MgInAlSiO₆ in No. 4 by DFT-r2SCAN → mass per unit volume 5.34 g/cc, energy above the lowest-energy combination of other phases 137 meV atom⁻¹, atomization energy per atom 5.63 eV per atom
YAl₂₆B₅₄ in No. 191 by DFT-r2SCAN → net spin moment 0.00 Bohr magnetons per atom
Cs₂₄Sn₇Sb₂Te₂₃ in No. 1, NSP calculation by HSEsol → mean atomic volume 45.8 Å³ per atom
HfAuIn in No. 216, V_In⁰, In-rich limit by DFT (LDA) → formation energy 4.04 eV
Nd2AlN3 in C2/c, neutral N vacancy, N-rich by DFT-r2SCAN → formation energy 3.56 eV
Mg₃In₂SnTe₈ in No. 81 by r2SCAN+rVV10 → mean atomic volume 35.3 Å³ per atom
Ti8C7 in Fm-3m by DFT-r2SCAN → mass per unit volume 4.80 g/cc, energy above the lowest-energy combination of other phases 29 meV atom⁻¹, atomization energy per atom 7.01 eV per atom, Fermi-level density of states 0.11 per eV per atom
NaNbSe₂ in No. 194 by r2SCAN+rVV10 → net spin moment 0.00 Bohr magnetons per atom
SiAs₂O₅ in No. 4 by HSEsol → net spin moment 0.00 Bohr magnetons per atom
Hf₃Si₂As₄ in No. 59 by DFT-r2SCAN → net spin moment 0.00 Bohr magnetons per atom
(201̄)-oriented Hf₂Ta₄Rh₅Ir₂Sb₇ surface in No. 1 by DFT-r2SCAN (remark: may be polar) → surface energy per unit area 1.84 J/m^2
BiTeS in C2/m by r2SCAN+rVV10 → mean atomic volume 30.4 Å³ per atom
AgMgPS4 in Pna21 by DFT-HSE06 → calculated minimum direct band gap 3.41 eV
In₇AsP₆ in No. 119 by r2SCAN+rVV10 → mean atomic volume 25.8 Å³ per atom
(001)-oriented SnTeO₄F₂ surface in No. 113 by r2SCAN+rVV10 → ionisation potential from a semi-local functional 9.44 eV, semilocal EA 7.22 eV
CsMgBi in No. 129 by HSE06 with spin-orbit coupling → calculated band gap 0.40 eV